Simulation summary

| formula | symmetry | system | theory | remark | result |
|---|---|---|---|---|---|
| VSi2/Cl/VSi2 stack ((0001)-oriented C40 leads, 7 Cl atoms/nm²) | - | stacking from bottom to top, close-packed rows parallel | RPBE | the same calculation in r2SCAN missed its lab check; an idealized interface; a small or negative work is unsure | work of separation for the easiest cleavage plane 0.04 J/m^2 |
| gas-phase reaction H2O + SiCl(OSiH3)3 → HCl + Si(OH)(OSiH3)3 | - | second reactant: a molecular model of a chloride; surface modeled: silica | transition-state theory with Eckart tunneling on CCSD(T)//ωB97X-D3(BJ) | not checked against measurements | log10 of the high-pressure-limit rate constant (cm³ molecule⁻¹ s⁻¹) at 100 °C -26.6; log10 of the high-pressure-limit rate constant (cm³ molecule⁻¹ s⁻¹) at 200 °C -24.1; log10 of the high-pressure-limit rate constant (cm³ molecule⁻¹ s⁻¹) at 300 °C -22.4; log10 of the high-pressure-limit rate constant (cm³ molecule⁻¹ s⁻¹) at 400 °C -21.2 |
| gas-phase dissociative ionization e⁻ + MeNHNH2 → N2H3 + CH3⁺ + 2 e⁻ | - | parent molecule: methylhydrazine | CCSD(T)//ωB97X-D3(BJ) | - | minimum energy thermochemically required for the reaction at 0 K 12.56 eV |
| gaseous SeH(NCO)⁺ | - | doublet, cation of: hydrido(isocyanato)selenium | ωB97X-D3(BJ) | - | zero-point vibrational energy 0.585 eV; harmonic frequency of the softest vibrational mode 153 1/cm; maximum harmonic vibrational wavenumber 2432 1/cm |
| ordered PbZr0.5Ti0.5O3 | No. 160 | interstitial Al | DD-RSH-CAM | this charge state isn't settled | d_NN(Al–O) at q = +3 1.80 Å; d_NN(Al–O) at q = +2 1.79 Å; d_NN(Al–O) at q = +1 1.83 Å |
| ferroelectric Pca2_1 Hf0.5Zr0.5O2(001) film sandwiched between Ti-terminated TiB2(0001) electrodes under short-circuit conditions | - | 8-cation-layer film, cation-ordered, TiB2 electrodes (AlB2 structure) strained to the film's lattice, monodomain, sharp interfaces, polarization referenced to the cubic fluorite phase | PBEsol on r2SCAN+rVV10 geometries | not checked against measurements; a band edge is near the Fermi level in r2SCAN+rVV10, so carriers may spill into the film | out-of-plane electric field E_z inside the film (negative if antiparallel to P) -2.6 MV/cm |
| amorphous HfO2 film on amorphous SiO2 | - | O atom (bonded to 3 Hf at 2.04 to 2.16 Å; 1.8 Å from the defect's centre; 3.4 Å into the amorphous HfO2 from the interface) at an O vacancy (charge +2; 2.7 Å into the amorphous HfO2 from the interface) in a stack | PBEsol ΔSCF on HSE06 geometries | atoms' shifts narrowly missed their lab check; one small model of the interface; includes a wider rearrangement of the stack | O 1s BE shift (reference: mean peak position inside the amorphous HfO2, defect absent) 0.77 eV; oxygen 1s chemical shift excluding final-state screening, referred to the average photoemission line inside the amorphous HfO2 film without the defect 0.83 eV; O 1s CLS, screening part (ref. mean line inside defect-free a-HfO2) -0.06 eV |
| clean Mo(110) single-crystal surface | - | ordered monolayer of the phosphonic acid C11H25O4P (R-PO(OH)2 → RPO3H* + ½ H2, R = 11-hydroxyundecyl), molecules packed at 4.77 per nm², 1 to a cell | rev-vdW-DF2 | - | total number of gauche linkages in the tails 0 per cell; avg. no. of bonds to substrate 3 per molecule; mean molecule–substrate oxygen–molybdenum bond distance 2.26 Å |